{"formula": "MgLi6Cl8", "sg": "Fm-3m, No. 225", "xc": "PET-OMAD-S (machine-learned potential)", "polycrystalline longitudinal sound velocity [km/s]": 4.951, "transverse sound velocity vt of the polycrystalline aggregate [km/s]": 2.899, "elastic-constant Debye temperature TD [K]": 368.2}
{"formula": "Rb2TaNbS6", "sg": "Fm-3m", "case": "on the lattice of K2TaNbS6", "xc": "GGA-PBE", "mean nearest-neighbour (NN) spacing [Å]": 2.633, "average Rb-site bond length (12 nearest neighbors) [Å]": 3.442}
{"formula": "AlInGa6Sb6As2", "sg": "Imm2", "case": "-2.4% uniaxial strain along [010]", "xc": "r²SCAN", "largest Sb–ligand distance in the first coordination shell [Å]": 2.726, "mean lateral strain ε_lat [%]": 0.587}
{"formula": "K2NaCl3", "sg": "P-3m1", "case": "P-3m1 order with 17% unlike pairs", "xc": "PBE+D3", "remark": "doubtful: it includes the strain energy of another functional's geometry", "E_form [eV atom⁻¹]": -2.20}
{"formula": "ordered W0.75Mo0.25O3", "sg": "I4mm, No. 107", "case": "biaxially strained by -2% in the (001) plane", "xc": "PW91", "calculated band-gap energy [eV]": 0.26}
{"formula": "Ni2CoIrSi4", "sg": "Pm, No. 6", "xc": "SevenNet-0 (machine-learned potential)", "G_Hill [GPa]": 49.92, "Hill Young's modulus EH [GPa]": 136.8}
{"formula": "VYN2Br2", "sg": "R3m, No. 160", "xc": "PBE+D3(BJ)", "cell volume per atom [Å3/atom]": 17.9}
{"formula": "SnMgO2", "sg": "P2_1/m, No. 11", "case": "+1% strain applied along the [010] axis", "xc": "LAK", "electron effective mass m* [m0]": 0.69}